First-principles data

r2SCAN-D4//rev-vdW-DF2 gives the sublimation HgI2(s) → HgI2(g) (layered structure, space group P42/nmc, 2 formula units per primitive cell) (remark: the same calculation in rev-vdW-DF2 missed its lab check on differences between like compounds; the volume may be wrong, to judge by measurements) a magnitude of the static lattice energy (vibrations neglected) of 79.0 kJ mol⁻¹, an enthalpy of sublimation at 298 K of 75.4 kJ mol⁻¹ and a change in D4 dispersion energy on sublimation (static, gas minus crystal) of 30.3 kJ mol⁻¹.
r2SCAN-D4//rev-vdW-DF2 predicts that solid Ga(iPr-guan)2Cl (hypothetical P21/c molecular crystal with 4 formula units in the primitive cell, packing taken from the Al analog) (remark: the same calculation in rev-vdW-DF2 missed its lab check on differences between like compounds) has a magnitude of the static lattice energy (vibrations neglected) of 129.5 kJ mol⁻¹, a ΔH_subl at 298 K (est., static energy less 2RT) of 124.6 kJ mol⁻¹ and a change in D4 dispersion energy on sublimation (static, gas minus crystal) of 85.1 kJ mol⁻¹.
r2SCAN-D4//rev-vdW-DF2 gives the sublimation Fe2(ptac)4(OEt)2(s) → Fe2(ptac)4(OEt)2(g) (molecular solid, space group: P-1, formula units per primitive cell: 1) (remark: the same calculation in rev-vdW-DF2 missed its lab check on differences between like compounds) a magnitude of the static lattice energy (vibrations neglected) of 159.8 kJ mol⁻¹, a ΔH_subl at 298 K (est., static energy less 2RT) of 154.8 kJ mol⁻¹ and a change in D4 dispersion energy on sublimation (static, gas minus crystal) of 109.3 kJ mol⁻¹.
r2SCAN+rVV10//rev-vdW-DF2 gives solid Ti(C13H19)2 (C13H19 has SMILES C=C(C)[CH-]C1=CCC2CC1C2(C)C) (P212121 molecular crystal, primitive cell of 8 formula units) (remark: the same calculation in rev-vdW-DF2 missed its lab check on differences between like compounds) a magnitude of the static lattice energy (vibrations neglected) of 140.8 kJ mol⁻¹ and a ΔH_subl at 298 K (est., static energy less 2RT) of 135.9 kJ mol⁻¹.